Computed values

intermetallic IrPtNi4Al6 in P1, no. 1, Ge_Al (site 4 of 6), 1/18 substitution
functional: r2SCAN
D(E) averaged from about 0.4 eV below to about 0.4 eV above E_F: 0.363 states/eV per atom

TiVMo2N4 in P-6m2, S substituting for N (next to 3 Mo and 3 V), 1 in 16
functional: PBEsol
D(E) averaged from about 0.4 eV below to about 0.4 eV above E_F: 0.412 states/eV per atom

intermetallic AgAu3Cu2Sn2 in Pm, no. 6, neutral V_Sn (8-fold site), cell size N_atoms = 32
functional: HSE06
D(E) averaged from about 0.4 eV below to about 0.4 eV above E_F: 0.281 states/eV per atom

Cu3AlTe4 in I-42m
functional: BEEF-vdW
D(E) averaged from about 0.4 eV below to about 0.4 eV above E_F: 0.605 states/eV per atom

rock-salt TaC in Fm-3m, As substituting for Ta, 1 in 27
functional: r2SCAN
D(E) averaged from about 0.4 eV below to about 0.4 eV above E_F: 0.266 states/eV per atom

Hf2Ta2C3N in Pmmm
functional: r2SCAN+SOC
D(E) averaged from about 0.4 eV below to about 0.4 eV above E_F: 0.217 states/eV per atom

lanthanum scandium rhodium phosphide (La2ScRh4P3) in P-4m2, no. 115, Sb_P (8-fold site), 1/12 substitution
functional: r2SCAN+SOC
D(E) averaged from about 0.4 eV below to about 0.4 eV above E_F: 0.572 states/eV per atom

Mo3C2Si in P63/mmc, no. 194, Re_Mo (6-fold site), 1/24 substitution
functional: SG4
D(E) averaged from about 0.4 eV below to about 0.4 eV above E_F: 0.690 states/eV per atom

Cr3Si-type AlMo3
functional: SG4
D(E) averaged from about 0.4 eV below to about 0.4 eV above E_F: 0.447 states/eV per atom

MgLa2CoC in P4/mmm
functional: r2SCAN
D(E) averaged from about 0.4 eV below to about 0.4 eV above E_F: 0.641 states/eV per atom

Sr2AgGa4Ge3 in C222, In substituting for Ga (site 2 of 3), 1 in 12
functional: LDA
D(E) averaged from about 0.4 eV below to about 0.4 eV above E_F: 0.321 states/eV per atom

ZrTiIr2Co2Zn2 in P-4m2, Ta substituting for Zr, 1 in 4
functional: r2SCAN
D(E) averaged from about 0.4 eV below to about 0.4 eV above E_F: 0.449 states/eV per atom

lutetium gallium carbide (LuGaC) in P21/m, no. 11
functional: r2SCAN+SOC
D(E) averaged from about 0.4 eV below to about 0.4 eV above E_F: 0.114 states/eV per atom

D019 Co3Mo in P63/mmc, no. 194, Cu_Mo, 25% Cu substitution
functional: PBEsol
D(E) averaged from about 0.4 eV below to about 0.4 eV above E_F: 1.134 states/eV per atom
spin polarization P close to the Fermi level: -28.10 %
net magnetic moment of the simulation cell (spin only): 8.399 μ_B
maximum local spin moment: 1.117 μ_B

TiCr2 in Fd-3m, V substituting for Cr, 1 in 16
functional: r2SCAN-L
D(E) averaged from about 0.4 eV below to about 0.4 eV above E_F: 0.716 states/eV per atom

Nb6C3N in R3, no. 146, P_C (site 1 of 3), 1/12 substitution
functional: MS-B86bl
D(E) averaged from about 0.4 eV below to about 0.4 eV above E_F: 0.426 states/eV per atom